Computed values

Hf5Pb3B(11-20) surface [P6_3/mcm] | r2SCAN | surface energy: 1.31 J/m^2
ZrGe2 (zirconium digermanide) [Cmcm], (010) slab | r²SCAN+rVV10 | surface energy: 1.59 J/m^2
Ti2VO5(10-1) surface [C2/c] | r²SCAN+U+rVV10 | surface energy: 1.53 J/m^2
MgCuZn [Imma], (011) surface | r2SCAN | surface energy: 1.41 J/m^2
Sr4Al6O12Se [I-43m], (310) surface | r2SCAN (remark: may be polar) | surface energy: 1.40 J/m^2
ScWN3(010) surface [C2/c] | r2SCAN | surface energy: 1.37 J/m^2
Cu2ZnSiTe4 [I-4], (101) surface | r2SCAN | surface energy: 0.39 J/m^2
Lu2RuAl4Ge2(001) surface [I4/mmm] | r2SCAN | surface energy: 0.96 J/m^2
GeAs2Te4 [R3m], (11-20) surface | r²SCAN+rVV10 | surface energy: 0.48 J/m^2
CdAl4As4S(11-20) surface [R3m] | r2SCAN | surface energy: 0.76 J/m^2
NbPd6Ag(110) surface [Cmmm] | r2SCAN | surface energy: 1.50 J/m^2
ZrCrMn [Pm], (10-2) surface | r2SCAN | surface energy: 2.02 J/m^2
ZnMnSiO4(21-31) surface [R-3] | r²SCAN+U | surface energy: 0.98 J/m^2
Ni8GeSi7(02-1) surface [P-1], treated as non-magnetic | r2SCAN | surface energy: 1.88 J/m^2
TiS [P-6m2], (11-20) surface | r2SCAN | surface energy: 1.78 J/m^2
Al2TeSe2(100) surface [Cc] | r2SCAN (remark: may be polar) | surface energy: 0.45 J/m^2